* rhombohedral YZnAsS(11-20) [R3m]: r2SCAN+rVV10 surface formation energy 0.91 J/m2
* monoclinic InAl2As3 [Cc]: G0W0@r2SCAN, before the exciton calculated QP gap Eg (G₀W₀, no e–h interaction) 2.25 eV
* rhombohedral Gd12Mg3Al10Si6O48 [R-3], ion: Cu, by: interstitial, directions: 1: a learned potential (on structures that it relaxed and DFT didn't) MLIP migration barrier of interstitial Cu along the lowest-energy path 3.87 eV
* monoclinic AgReTe4 [P21/c]: r2SCAN+rVV10 modulus of rigidity (G) 42 GPa, E-modulus 108 GPa